Task: estimate the r2SCAN+U result for AcCoRhO6 in P312.
Answer: maximum spin moment within an atomic sphere 1.05 Bohr magnetons

Q: What does DFT-r2SCAN give for Sc6GeSe5 in C2/m, #12?
A: The Sc–Ge nearest-neighbor distance is 2.63 Å and the Sc–Se nearest-neighbor distance is 2.73 Å.

Task: estimate the DFT-r2SCAN result for In3PdMg12 in P4/mmm, #123.
Answer: average Bader volume of Mg 10.0 Å³, average Bader volume of Pd 56.7 Å³ and average Bader volume of In 53.8 Å³

Task: estimate the DFT-r2SCAN result for GaFe6Ge in P4/mmm, #123.
Answer: optical dielectric constant (real part, 633 nm) -13 and imaginary relative permittivity (2nk) at 633 nm 31

Task: estimate the DFT-r2SCAN result for AlGa3Zn3 in P63/m, #176.
Answer: imaginary dielectric function ε2 (interband only) at 3 eV 2.9 and imaginary dielectric function ε2 (interband only) at 5 eV 0.73

Task: estimate the r2SCAN+U result for Sn2NpTlI8 in P2/m, #10.
Answer: ΔEf -0.84 eV per atom

Q: What does DFT-HSE06 give for TaYLi4O6 in C2, #5?
A: The calculated energy gap is 5.91 eV.

Q: What does DFT-r2SCAN give for Ti3PO in Cmcm?
A: The average Bader volume of Ti is 10.8 Å³, the average Bader volume of P is 20.3 Å³ and the average Bader volume of O is 10.2 Å³.

Q: What does DFT-r2SCAN give for Cr4GeAsN2 in P-6m2, #187?
A: The elastic stiffness C11 is 276 GPa, the elastic stiffness C12 is 104 GPa, the elastic stiffness C13 is 95.7 GPa, the elastic stiffness C33 is 277 GPa and the elastic stiffness C44 is 96.2 GPa.

Task: estimate the DFT-r2SCAN result for In2PaNbO8 in Cmmm.
Answer: EFG Vzz (Nb) 6.86 ×10²¹ V/m², EFG asymmetry parameter η at the Nb site 0.62, magnitude of the Nb quadrupole coupling constant 53.0 MHz and highest Nb NQR frequency 8.56 MHz

Task: estimate the DFT-r2SCAN result for PuLiN2 in I41/amd, #141.
Answer: bare intraband plasma frequency ħω_p 1.02 eV, energy of the lowest-lying plasmon 11.44 eV, solar absorptance of an opaque sample 69 %, visible light transmission (VLT) through a 10 nm film 55 %, width of the photon-energy range with hyperbolic dispersion 0.00 eV and interband ε2 averaged over 800–2500 nm 10

Q: What does r2SCAN+rVV10 give for SnCa11Sb9 in Iba2, #45?
A: The mean Bader effective charge QB of Ca is 1.39 e, the mean Bader effective charge QB of Sn is -0.11 e and the mean Bader effective charge QB of Sb is -1.69 e.

Q: What does DFT-r2SCAN give for Ba4IrAg2 in C2/m?
A: The rigidity modulus is 10.8 GPa, the E-modulus is 27.8 GPa, the Poisson coefficient is 0.28, the ρ is 5.84 g/cc, the B is 20.3 GPa and the universal elastic anisotropy index is 0.64.

Task: estimate the DFT-r2SCAN result for RhMgAsO6 in P-31c, #163.
Answer: 2p-projected electron count per O site in the occupied bands 4.9 and occupied O 2p band center relative to the valence band maximum -3.58 eV

Q: What does r2SCAN+rVV10 shifted to the HSE06 gap give for C16H18Cl2O2Sn in P-1, #2?
A: The long-wavelength index of refraction is 1.76, the high-frequency dielectric constant is 3.09, the index of refraction at 589 nm is 1.80, the optical anisotropy Δn in the long-wavelength limit is 0.134, the birefringence at 589 nm is 0.147 and the reciprocal dispersive power is 23.

Q: What does DFT-r2SCAN give for Al9Co3Y2 in Cmcm, #63?
A: The elastic stiffness C11 is 249 GPa, the elastic stiffness C12 is 79.3 GPa, the elastic stiffness C13 is 47.8 GPa, the elastic stiffness C22 is 238 GPa, the elastic stiffness C23 is 70.2 GPa and the elastic stiffness C33 is 205 GPa.